Within r2SCAN meta-GGA, rhombohedral Al1 Cl6 Os1 (space group R-3m) (remark: not the ground state) is found to have a cell volume per atom of 32.8 Å³ per atom.